First-principles data

r2SCAN+rVV10 run on Tl2BaXeSe2 [R-3m] finished: magnetic moment = 0.00 μB/atom
r²SCAN run on PaIr3 [Pm-3m] finished: magnetic moment = 0.00 μB/atom